Simulation summary

vdW-DF2 run on SnCuAgTe₃ in P2₁/m, #11 finished: DOS near EF (about ±0.4 eV) = 0.449 states/eV per atom
GGA-PBEsol run on Ni₇CoB₄ in Amm2, #38 finished: unit-cell parameter a = 6.952 Å, b lattice parameter = 4.199 Å, c-axis lattice parameter = 6.962 Å, D_calc = 8.383 g/cm³, avg. NN distance rNN = 2.083 Å
GGA-PBEsol run on Co₄Ag in I4/m, #87, (001) biaxial strain, ε = +3% finished: total magnetic moment per atom = 1.32 μ_B/atom
GFN1-xTB (tight binding) run on NiRu₉ in P6̄m2, #187, -3.6% biaxial strain parallel to (0001), zero out-of-plane strain finished: E_strain = 61.89 meV atom⁻¹, mean biaxial stress (tension positive) = -22.64 GPa